Simulation summary

Formula & Space group & measured & Theory & Result \\
\hline
CsCl-type cesium bromide & Pm$\bar{3}$m & C44 7.5 GPa (CsCl type, single crystal, 298 K) & vdW-DF3-opt2 & elastic constant C33 32.7 GPa; elastic constant C44 10.5 GPa; elastic constant C66 10.5 GPa \\
monoclinic Bi$_7$O$_5$F$_{11}$ & C2 & - & r2SCAN+rVV10, corrected for spin-orbit coupling & formation energy -2.10 eV per atom \\
olivine-type cadmium orthogermanate & - & - & MS2 & formation energy -1.42 eV per atom \\
cubic USi$_3$ (uranium trisilicide) & Pm$\bar{3}$m & - & vdW-DF-cx & net magnetic moment 0.00 μB per atom \\